With PBE, we obtain for a Sb-on-Si substitution (site 1 of 2) in GeO₈Si₃ (C2, No. 5) (1 in 12) (remark: doubtful: it includes the strain energy of another functional's geometry) a substitution energy E_sub of 6.3 eV. With PBE, we obtain for a Co-on-Cu substitution in Ag₃Cl₄Cu (P4̄3m, No. 215) (1 in 4) a substitution energy E_sub of 1.2 eV. With rev-vdW-DF2, we obtain for an In-on-Zn substitution in Cu₃Mg₂Zn (R3̄m, No. 166) (1 in 4) (remark: doubtful: it includes the strain energy of another functional's geometry) a substitution energy E_sub of 0.5 eV. Calculations on a B-on-Si substitution in C₂SiTa (R3m, No. 160) (1 in 7) with MACE-MPA-0 (machine-learned potential) yield a substitution energy E_sub of 2.0 eV. With LDA, we obtain for a Cd-on-Ga substitution in GaInO₆Sc₂ (R3, No. 146) (1 in 4) (remark: doubtful: it includes the strain energy of another functional's geometry) a substitution energy E_sub of 4.2 eV. Calculations on a Hg-on-Al substitution in AlN₅Sc₄ (R3̄m, No. 166) (1 in 4) with PBEsol yield a substitution energy E_sub of 6.7 eV. With optB88-vdW, we obtain for a P-on-S substitution (site 2 of 2) in 4H-stannic sulfide (P6₃mc, No. 186) (1 in 16) (remark: doubtful: it includes the strain energy of another functional's geometry) a substitution energy E_sub of 2.1 eV. With MACE-MPA-0 (machine-learned potential), we obtain for Ti substituting for Sc in ScNbCo2Sb2 (R3m) (1 in 4) a substitution energy E_sub of 0.4 eV. Calculations on I substituting for S in Li2Mg3As2S (P4/mmm) (1 in 4) with PET-MAD-S 1.6 (machine-learned potential) yield a substitution energy E_sub of 2.0 eV. Calculations on a Si-on-Al substitution (site 1 of 2) in Al₂N₄ScY (P2/m, No. 10) (1 in 8) with LDA yield a substitution energy E_sub of 1.9 eV. With PBE+D3(BJ), we obtain for a Sb-on-Ge substitution in C₅GeSi₄ (P3m1, No. 156) (1 in 4) (remark: doubtful: it includes the strain energy of another functional's geometry) a substitution energy E_sub of 3.3 eV. Calculations on Al substituting for Hg in Zn2HgSeTe2 (I-4m2) (1 in 5) with PET-OMat-S (machine-learned potential) yield a substitution energy E_sub of -0.4 eV.